Formula & Space group & Theory & mh* (harmonic average over directions) [mₑ] \\
\hline
PbSnSTe & Cm & DFT-r2SCAN & 0.204 \\